r²SCAN run on thallium mercury ruthenium oxide Tl3HgRu4O14 [R-3m] finished: cell volume per atom = 12.2 Å3/atom
r2SCAN+rVV10 run on K17Mg9CdOF35 [I4mm] finished: cell volume per atom = 14.3 Å3/atom